DFT results

r2SCAN meta-GGA predicts that AgCo2SeCl3 in R-3m has an E$_f$ of -0.62 eV atom⁻¹. HSE06 hybrid DFT gives tetragonal BaAg$_2$SiSe$_4$ in I-42m, No. 121 an E$_f$ of -0.93 eV atom⁻¹. DFT (PBE) predicts that rhombohedral Ge$_3$Sb$_4$O$_{12}$ in R3, No. 146 has an E$_f$ of -1.41 eV atom⁻¹. r2SCAN meta-GGA predicts that rhombohedral Zr$_2$Pd$_3$AgIn$_2$ in R3m, No. 160 has an E$_f$ of -0.61 eV atom⁻¹. r²SCAN+U predicts that Rb2MnBr6 in P-3m1 has an E$_f$ of -1.28 eV atom⁻¹. r²SCAN+rVV10 gives orthorhombic CsBaBiSnTe$_5$ in Cmc2$_1$, No. 36 an E$_f$ of -0.86 eV atom⁻¹. r2SCAN meta-GGA predicts that UNpOsB6 in Pbam has an E$_f$ of -0.56 eV atom⁻¹. rev-vdW-DF2 predicts that rhombohedral RhAsSe$_3$ in R-3, No. 148 has an E$_f$ of -0.15 eV atom⁻¹.